crystal & symmetry & method & remark & formation enthalpy [eV per atom] \\
\hline
Cd$_{2}$HgZn$_{5}$S$_{8}$ & Cm, no. 8 & r2SCAN-L & doubtful: it includes the strain energy of another functional's geometry & -0.8 \\
W$_{6}$PdIr & Pm-3, no. 200 & LAK & - & 0.2 \\
Ca$_{3}$Cu$_{2}$O$_{5}$ & Immm, no. 71 & r²SCAN & - & -2.2 \\
Al$_{2}$BPAs$_{2}$ & P3m1, no. 156 & GGA-PBEsol & - & -0.1 \\
Pd$_{5}$Sn & Cmme, no. 67 & GGA-PBEsol & - & -0.4 \\
Pd2AgSn8 & C2/m & GGA-PBEsol & - & -0.2 \\
Cu$_{2}$SiTe$_{3}$ & Cc, no. 9 & LDA & doubtful: it includes the strain energy of another functional's geometry & 0.0 \\
Pt$_{2}$NiCu$_{3}$ & I4$_{1}$/amd, no. 141 & r2SCAN+rVV10 & - & -0.1 \\
Rb$_{4}$K$_{2}$AsP & C2/m, no. 12 & HSE06 & - & -0.3 \\
In$_{2}$AlAs$_{2}$Sb & Cm, no. 8 & PBEsol+D3 & doubtful: it includes the strain energy of another functional's geometry & -0.2 \\
ordered Sr$_{3}$In$_{0.5}$Al$_{0.5}$ & I4/mmm, no. 139 & HSE06 & doubtful: it includes the strain energy of another functional's geometry & -0.1 \\
Al$_{4}$N$_{2}$PAs & P3m1, no. 156 & r²SCAN & - & -0.8 \\